Computed values

The (100) surface of Pt3Cu4 (C2/m) (10.4 Å film) was studied in HSE12s, where its calculated Eg equals 0.0 eV.
Within HSEsol, the (1 0 0) surface of tetragonal intermetallic IrPt3 (P4/nmm) (d_slab = 8.2 Å) is found to have a calculated Eg of 0.0 eV.
Within HSE06 hybrid DFT, monoclinic PbSnS2 (lead tin sulfide) (P21/c) is found to have a calculated Eg of 1.5 eV. Measurements on PbSnS2 (Pnma) find an optical gap of 1.05 eV.
Within LDA (VWN), rock-salt germanium(II) selenide (Fm-3m) is found to have a calculated Eg of 0.0 eV. Experimentally, GeSe (orthorhombic, Pnma) has a band gap of 1.16 eV.